SrSn$_3$As$_4$ in R-3m, #166 by r²SCAN → logarithmic mean energy of the phonons that couple in r2SCAN 12.3 meV, product of λ and the phonons' mean square energy in r2SCAN 70 meV²
Hf3Mo2ReGe3 in Amm2 by r²SCAN → logarithmic mean energy of the phonons that couple in r2SCAN 13.4 meV, London penetration depth without defects in r2SCAN 112 nm, coherence length without defects in r2SCAN 13 nm, spread of the superconducting gap over the Fermi surface in r2SCAN 65 %, product of λ and the phonons' mean square energy in r2SCAN 265 meV²
Li4CuBeSi2 in P-6m2 by r²SCAN → logarithmic mean energy of the phonons that couple in r2SCAN 22.0 meV, product of λ and the phonons' mean square energy in r2SCAN 357 meV²
YBeBr in P-3m1, #164 by r²SCAN → logarithmic mean energy of the phonons that couple in r2SCAN 20.2 meV, London penetration depth without defects in r2SCAN 89 nm, coherence length without defects in r2SCAN 106 nm, spread of the superconducting gap over the Fermi surface in r2SCAN 21 %, product of λ and the phonons' mean square energy in r2SCAN 627 meV²
palladium monohydride (PdH) in R3m, #160 by r²SCAN → logarithmic mean energy of the phonons that couple in r2SCAN 30.2 meV, London penetration depth without defects in r2SCAN 44 nm, coherence length without defects in r2SCAN 14 nm, spread of the superconducting gap over the Fermi surface in r2SCAN 52 %, product of λ and the phonons' mean square energy in r2SCAN 2061 meV²
ThRu2B2 in Fddd by r²SCAN → logarithmic mean energy of the phonons that couple in r2SCAN 16.8 meV, product of λ and the phonons' mean square energy 325 meV²
CaTi3Bi4 in Fmmm by r²SCAN → logarithmic mean energy of the phonons that couple in r2SCAN 15.8 meV, product of λ and the phonons' mean square energy in r2SCAN 103 meV²
Lu$_2$RuZn in Fm-3m, #225 by r²SCAN → logarithmic mean energy of the phonons that couple in r2SCAN 11.4 meV, product of λ and the phonons' mean square energy 59 meV²
LiSn3 in Pm-3m by r²SCAN → logarithmic mean energy of the phonons that couple in r2SCAN 7.2 meV, London penetration depth without defects in r2SCAN 35 nm, coherence length without defects in r2SCAN 65 nm, spread of the superconducting gap over the Fermi surface in r2SCAN 29 %, product of λ and the phonons' mean square energy in r2SCAN 124 meV²
Na$_2$PdZnH$_6$ in Fm-3m, #225 by r²SCAN → logarithmic mean energy of the phonons that couple in r2SCAN 79.1 meV, London penetration depth without defects in r2SCAN 54 nm, coherence length without defects in r2SCAN 99 nm, spread of the superconducting gap over the Fermi surface in r2SCAN 10 %, product of λ and the phonons' mean square energy in r2SCAN 5859 meV²
CaRu$_2$Si$_2$ in I4/mmm, #139 by r²SCAN → logarithmic mean energy of the phonons that couple in r2SCAN 22.2 meV, product of λ and the phonons' mean square energy in r2SCAN 134 meV²
TlCu$_4$S$_3$ in P4/mmm, #123 by r²SCAN → logarithmic mean energy of the phonons that couple in r2SCAN 8.9 meV, London penetration depth without defects in r2SCAN 104 nm, coherence length without defects in r2SCAN 2575 nm, product of λ and the phonons' mean square energy in r2SCAN 85 meV²
Li$_2$MgTl in F-43m, #216 by r²SCAN → logarithmic mean energy of the phonons that couple in r2SCAN 12.0 meV, London penetration depth without defects in r2SCAN 37 nm, coherence length without defects in r2SCAN 7139 nm, product of λ and the phonons' mean square energy in r2SCAN 179 meV²
NbRu$_2$Zn in Fm-3m, #225 by r²SCAN → logarithmic mean energy of the phonons that couple in r2SCAN 18.1 meV, London penetration depth without defects in r2SCAN 48 nm, coherence length without defects in r2SCAN 296 nm, spread of the superconducting gap over the Fermi surface in r2SCAN 83 %, product of λ and the phonons' mean square energy in r2SCAN 199 meV²
ThPo in Pm-3m by r²SCAN → logarithmic mean energy of the phonons that couple in r2SCAN 10.4 meV, product of λ and the phonons' mean square energy in r2SCAN 15 meV²
Cu3Tl2In2Ga8 in I4/mmm by r²SCAN → logarithmic mean energy of the phonons that couple in r2SCAN 6.6 meV, London penetration depth without defects in r2SCAN 41 nm, coherence length without defects in r2SCAN 216 nm, spread of the superconducting gap over the Fermi surface in r2SCAN 37 %, product of λ and the phonons' mean square energy in r2SCAN 107 meV²